First-principles data

Crystal	Space group	System	Method	Remark	Result
Sb2SSe2	C2/m, No. 12	-	r2SCAN+D3(BJ)-ATM+SOC	-	volume 26 Å³ per atom
BaAu3Ga2	P6/mmm	-	PBEsol+D3(BJ)	doubtful	density of states within about 0.4 eV of the Fermi level 0.513 states/eV per atom
wurtzite-derived Mg2SbN3	Cmc21	(100) surface, 15.4 Å film	DFT-HSE06	-	electron affinity 2.8 eV
CsAlSe2(001) surface	C2/c, No. 15	22.2 Å thick film	DFT-HSE06	-	calculated band gap 3.5 eV
U2RuC2	I4/mmm, No. 139	-	DFT (LDA)	-	formation energy -0.1 eV per atom
IrRh5Pt4	P4/mmm, No. 123	-	TPSS	-	density of states within about 0.4 eV of the Fermi level 1.495 states/eV per atom
LiFeO3	P1, No. 1	-	GAM	not the ground state	largest spin moment on one atom 2.497 μB
CsPbI3(110) surface	Cmcm, No. 63	9.0 Å thick film	DFT-r2SCAN	-	electron affinity 3.0 eV